Simulation summary

Formula & Theory & Remark & Insulator density [g/cm³] & Insulator's optical permittivity \\
\hline
gallium nitride channel with an amorphous Si₀.₆Ga₀.₄O₁.₈ dielectric & DFT-r2SCAN & a learned potential made the glass & 2.98 & 2.41 \\
amorphous Hf0.5Si0.5O1.45N0.36 on GaN & DFT-r2SCAN & a learned potential made the glass & 5.66 & 3.46 \\
gallium nitride channel with an amorphous Al₂Ti₂O₇ dielectric & DFT-r2SCAN & a learned potential made the glass & 3.14 & 3.65 \\
4H-SiC channel with an amorphous Sr₀.₇Zr₀.₃O₁.₃ dielectric & DFT-r2SCAN & a learned potential made the glass & 4.43 & 3.36 \\
4H-SiC channel with an amorphous lanthanum scandate dielectric & DFT-r2SCAN & a learned potential made the glass & 5.05 & 4.16 \\
gallium nitride channel with an amorphous Sc₀.₇Si₀.₃O₁.₆₅ dielectric & DFT-r2SCAN & a learned potential made the glass & 3.08 & 3.31 \\
gallium nitride channel with an amorphous AlNdO₃ dielectric & DFT-r2SCAN & a learned potential made the glass & 5.13 & 3.41 \\
gallium nitride channel with an amorphous Si₀.₇Ba₀.₃O₁.₇ dielectric & DFT-r2SCAN & a learned potential made the glass & 3.33 & 2.45 \\
gallium nitride channel with an amorphous Y₀.₆Hf₀.₄O₁.₇ dielectric & DFT-r2SCAN & a learned potential made the glass & 6.64 & 3.90 \\
amorphous MgSiO3 on 4H-SiC & DFT-r2SCAN & a learned potential made the glass & 2.59 & 2.40 \\
amorphous Ti0.6Hf0.4O1.71N0.19 on 4H-SiC & DFT-r2SCAN & a learned potential made the glass & 5.92 & 4.94 \\
amorphous Zr0.6Si0.4O1.71N0.19 on GaN & DFT-r2SCAN & a learned potential made the glass & 3.96 & 3.60 \\